According to PBE, tetragonal intermetallic Ti2Ru3Al3 in P-4m2 (+1.6% biaxial strain parallel to (100), zero out-of-plane strain) has a density of states within about 0.2 eV of the Fermi level of 0.516 states/eV per atom, an energy relative to the unstrained cell of 7.409 meV/atom and a mean in-plane stress, positive in tension of 5.262 GPa.